Formula; Space group; Case; Functional; Remark; Result
amorphous In-Zn mixed oxide with a molar In-to-Zn ratio of 5:1; -; "O atom (bonded to 2 In and 1 Zn; to 3 In and 1 Zn without the defect; 3.47 Å from the defect) at an O vacancy (charge 0; the missing O was bonded to 4 In; nearest metals In at 1.9 Å, In at 2.3 Å, In at 2.5 Å, In at 2.7 Å and Zn at 3.1 Å)"; r²SCAN; "not checked against measurements; a learned potential made the glass; it may ionize in a larger cell; with the core hole its sign may differ"; "initial-state O 1s core-level binding energy shift relative to the O average in the defect-free film -0.46 eV; initial-state contribution to the O 1s binding energy shift, referenced to the same atom with no defect present -0.14 eV"
single La interstitial in silicon-rich amorphous SiN:H with 13% H content; -; charge state +2, averaged over the lowest-energy site in each cell; r²SCAN; "this method missed its lab check; the glass is a bond-switching model; charge or spin leaves the guest in some cells"; minimum interatomic distance to La 2.52 Å
WOCl3I + HI → WOCl2I2 + HCl (gas-phase protonolysis); -; -; PBE0-D3(BJ)//ωB97X-D3(BJ); the same calculation in ωB97M-V missed its lab check on activation energies; 298 K activation enthalpy for the singlet channel measured from the separated-reactant asymptote 38.2 kJ mol⁻¹
amorphous In-Zn mixed oxide with a molar In-to-Zn ratio of 1:5; -; "O atom (of a hydroxyl; neighbours Zn at 1.99 Å (which has 4 O), Zn at 2.00 Å (4 O), Zn at 2.08 Å (4 O); H at 0.977 Å; 0.98 Å from the defect) at interstitial H (charge +1; as a hydroxyl; nearest metals Zn at 2.5 Å, Zn at 2.5 Å, Zn at 2.5 Å, Zn at 2.6 Å and Zn at 2.7 Å), spectral broadening 1 eV, measured ZnO peak used as the energy calibration standard"; r²SCAN with a full core hole; "such values missed their lab check; a learned potential made the glass"; "leading-edge position of the O K-edge XAS at σ_abs = 0.25 Mb 533.83 eV; centroid energy of the O K-edge absorption spectrum between 528 and 548 eV 539.56 eV; O K-edge XAS peak position (1st of 4 peaks) 536.8 eV; O K-edge XAS peak position (peak 2 of 4) 539.1 eV; oxygen K-edge NEXAFS peak position (3rd peak out of 4) 544.0 eV; energy of the 4th of 4 peaks in the oxygen K-edge X-ray absorption spectrum 547.4 eV"
monoclinic HfO2; P21/c; Al on Hf's site next to interstitial Li, charge +1, spin 1/2, about C1 symmetry, nucleus: Li with 5 O at 1.88 to 2.08 Å, 1 Al at 2.41 Å and 2 Hf at 2.76 to 2.84 Å, part of the defect, 1.92 Å from the atom with the most spin; DD-PBE0 on HSE06 geometries; -; "⁷Li isotropic hyperfine coupling constant -2.38 MHz; axial component b of the ⁷Li hyperfine tensor (A∥ = A_iso + 2b) 1.97 MHz; quadrupole coupling constant χ(⁷Li) 0.16 MHz; site spin magnetisation (Voronoi-cell integration) -0.004 electrons"
Cl_i in a-InGaZnO4 (quench rate 270 K/ps); -; site average; DD-PBE0; "a learned potential made the glass; not checked against measurements; a lower hop is often missed; one hop doesn't show how mobile it is"; minimum Ea for a single Cl hop (q = -1) 0.98 eV
GaN(10-10) slab, initially bare, with H surface coverage of 8.1 atoms per square nanometre; -; A = 0.99 nm² per surface cell; HSE06//r²SCAN+rVV10; -; ΔE_vac vs. the unmodified surface (referenced to the potential deep in the slab) 0.02 eV
carborundum; P63mc, no. 186; N dopant on the C sublattice at the Si core of the 90° Shockley partial on the basal plane, 4H polytype, Burgers vector 1/3⟨1-100⟩, line along ⟨11-20⟩, glide plane (0001), core structure: glide set, with the single-period reconstruction, one defect per 12.3 Å of line; r²SCAN; not checked against measurements; (+1/0) transition level above the bulk valence band maximum for the defect at the dislocation core 1.62 eV
magnesium monoxide; -; Li_{Mg}–H_{i} pair, charge 0, Cs symmetry, local vibrational mode: the highest of 2, mainly a stretch of O-H; r²SCAN; rough, as the stretch pulls hard on its neighbours; "harmonic vibrational wavenumber 3504 cm-1; harmonic frequency with the defect's H replaced by D 2553 cm-1; harmonic LVM frequency with one ¹⁶O located 0.97 Å from the defect H replaced by ¹⁸O 3492 cm-1"
surface reaction CH2CHCC_ads → CHCHCC_ads + H_ads on RuAl(110), Al/Ru termination; -; -; harmonic transition-state theory on rev-vdW-DF2; this method missed its lab check on barriers; "log10(kf/s⁻¹) at 200 °C 11.9; log10(kf/s⁻¹) at 300 °C 12.1; log10(kf/s⁻¹) at 400 °C 12.3; base-10 logarithm of the per-site reverse rate constant in s⁻¹ at 300 °C and unit coverages 8.5"
an O vacancy with added SH near the interface of amorphous HfO2 on amorphous In2O3; -; 0.6 Å into the amorphous In2O3 from interface 1; HISS; "one site in one model; a lower state of another sort isn't counted; a lower structure may be missing; the passivant doesn't stay bonded at the defect; includes a wider rearrangement of the stack; its depth differs with its charge; not checked against measurements"; "passivation reaction energy (negative if exothermic) exchanging atoms with orthorhombic S8 and H2 molecules (Fermi level at mid-gap of amorphous In2O3) -2.64 eV; E_reaction (passivation by H2S, −1/2 H2) at EF = E_midgap of a-In2O3, negative for exothermic -2.14 eV"
InAs:Sb (F-43m, N_Sb = 2.8×10²⁰ cm⁻³, 1.56% of As sites); -; non-SOC calculation, ordered array of charge-neutral dopants, undoped r2SCAN+rVV10 cell parameters; LAK on r²SCAN geometries; not checked against measurements; impurity scattering potential for electrons (rms matrix element times cell volume) at q = 0.45 Å⁻¹ and 1.25 eV from the conduction band edge 53 eV Å³
CH adsorbate on the CoAl(110) slab with mixed Al–Co termination and a pre-existing adlayer of 7.7 Al(CH3) units per nm²; -; lateral cell area: 0.91 nm²; RPBE//rev-vdW-DF2; "the same calculation in rev-vdW-DF2 missed its lab check on clean surfaces; may include the slab's own magnetism"; "E_form using CH4 gas and H2 gas as references 2.02 eV; adsorption energy relative to that on the clean surface (positive = destabilized) 0.77 eV"
SiCl4 adsorbed on the Si-terminated Mo3Si(110) surface precovered with 5.9 Si atoms/nm²; -; lateral cell area: 1.35 nm²; rev-vdW-DF2; -; "q_Bader(ads) -0.04 e; change in work function due to adsorption -0.06 eV; highest harmonic wavenumber of the adsorbate 593 cm-1"
OH-terminated amorphous Al2O3 (7.2 OH nm⁻²); -; S atom (bonded to H and C, and to Al of the surface) of intact adsorbed HexSH, surface coverage 0.45 nm⁻²; r²SCAN on r²SCAN+rVV10 geometries; "one small patch, and a learned potential made the glass; the surface is metastable, as it has a lower form"; "Bader charge on S in the ground state -0.04 e; Bader charge on S in the core-hole state, including the charge of the hole -0.09 e; adsorbate Bader electron gain in the core-hole state (overstates charge transfer) 0.13"
Ir(C2H4)2Cp adsorbed on Ir(211) precovered with 7.7 CO per nm²; -; lateral cell area: 1.82 nm²; rev-vdW-DF2; -; "q_Bader(ads) 0.32 e; change in work function due to adsorption -0.92 eV; highest harmonic wavenumber of the adsorbate 3189 cm-1"